Computed values

compound & space group & method & v_t (polycrystal) [km s⁻¹] & Debye temperature Θ_D from the average sound velocity [K] \\
\hline
monoclinic BiInSb₂Se₂Te₄ & Pm & PET-MAD-S 1.6+D3(BJ) (machine-learned potential) & 1.549 & 163.6 \\